Calculated properties

| compound | symmetry | system | method | remark | result |
|---|---|---|---|---|---|
| Zr3V3C5N | P4/mmm, no. 123 | - | r²SCAN+D3(BJ) | - | density of states within about 0.4 eV of the Fermi level 0.427 states/eV per atom; largest spin moment on one atom 1.376 μB |
| NiSe | P42/mmc, no. 131 | - | AM05 | - | density of states within about 0.4 eV of the Fermi level 0.752 states/eV per atom |
| SrCuCrAs2 | F222 | - | GGA-PBEsol | - | density of states within about 0.4 eV of the Fermi level 0.468 states/eV per atom; spin polarisation near the Fermi level 72.39 %; highest zone-centre vibration of the computed cell 267.6 cm⁻¹; largest spin moment on one atom 2.741 μB |
| Cu2GeSTe2 | Cm | - | GGA-PBEsol | - | density of states within about 0.4 eV of the Fermi level 0.301 states/eV per atom; highest zone-centre vibration of the computed cell 305.3 cm⁻¹ |
| Zr2VCr | R-3m, no. 166 | - | HISS | - | density of states within about 0.4 eV of the Fermi level 0.510 states/eV per atom; spin polarisation near the Fermi level -22.35 %; largest spin moment on one atom 3.840 μB |
| Sc3HfZr2Ni6 | C2/m | +2% biaxial strain in the (001) plane, other dimensions held | HSE | - | density of states within about 0.4 eV of the Fermi level 0.550 states/eV per atom; energy relative to the unstrained cell 9.936 meV/atom; mean in-plane stress, positive in tension 4.693 GPa |
| TaIn2F8 | C2/m | - | mBEEF | - | density of states within about 0.4 eV of the Fermi level 0.052 states/eV per atom |
| LuSc3Hf2C4 | C2, no. 5 | - | r²SCAN | - | density of states within about 0.4 eV of the Fermi level 0.345 states/eV per atom; highest zone-centre vibration of the computed cell 630.5 cm⁻¹; energy of mixing from Sc2HfC2 and Lu2HfC2 in the Immm structure 5.506 meV/atom |
| Ta2NbN3 | P63/mmc, no. 194 | - | BEEF-vdW | - | density of states within about 0.4 eV of the Fermi level 0.282 states/eV per atom |
| Pd9AlSn2 | P-3m1 | - | WC | - | density of states within about 0.4 eV of the Fermi level 0.625 states/eV per atom |
| Mn6GaSn2Si3 | Cmmm, no. 65 | at 16 GPa | TM | doubtful | density of states within about 0.4 eV of the Fermi level 0.843 states/eV per atom; spin polarisation near the Fermi level 12.20 %; largest spin moment on one atom 1.658 μB |
| MgSi | Pnma | - | GGA-PBEsol | - | density of states within about 0.4 eV of the Fermi level 0.300 states/eV per atom |